Simulation summary

| compound | system | functional | remark | net Ni gain per ALD cycle at a substrate temperature of 100 °C [atoms/nm²] | net Si gain per ALD cycle at a substrate temperature of 100 °C [atoms/nm²] | net Ni gain per ALD cycle at a substrate temperature of 400 °C [atoms/nm²] | net Si gain per ALD cycle at a substrate temperature of 400 °C [atoms/nm²] |
|---|---|---|---|---|---|---|---|
| thermal ALD of NiSi on Ni/Si-terminated NiSi(010) (axes b < a < c) from NiCp2, then Si2H6 | doses: 10 Pa for 2 s then 100 Pa for 10 s, with 5 s purges | a mean-field microkinetic model on rev-vdW-DF2 (worse than guessing on published processes) | this model missed its lab check; growth from the precursor alone may be false; the model has no sink for the precursor's carbon, so any that stays limits growth; no growth of NiSi, with solid SiC favoured; that may be false, as this functional puts deposition too far uphill | 0.0067 | 0.013 | 0.035 | 0.070 |